Computed values

Task: estimate the PBEsol ΔSCF on r2SCAN+rVV10 geometries result for a surface Zr atom (bonded to 6 O, and to O of the adsorbate; 1.1 Å below the adsorbate-free surface's top heavy atom) beside the adsorbed product of the step O-Hf(NEtMe)3* + H2O → O-Hf(NEtMe)2(OH)* + HNEtMe (earlier: Hf(NEtMe)4 binds at O-H and loses NEtMe as HNEtMe) on hydroxylated monoclinic ZrO2(001), with 7.5 bridging OH per nm² (coverage 0.93 per nm²) (remark: its lab check passed, but had no case like this; the product may have lower forms; less sure for a transition metal in a compound).
Answer: zirconium 3d5/2 core-electron binding energy shift (ΔCEBE) from the same level in the substrate -0.09 eV